Computed values

When euclase (BeAlSiO₄(OH)) is calculated with vdW-DF-cx, the elastic constant C33 is 300 GPa, the elastic constant C44 is 100 GPa and the elastic constant C66 is 76.9 GPa.
In experiments on BaTiO3 (Pm-3m), the C44 is 119 GPa (cubic). We ran MS2 on cubic perovskite BTO and found that its elastic constant C33 is 316 GPa, its elastic constant C44 is 130 GPa and its elastic constant C66 is 130 GPa.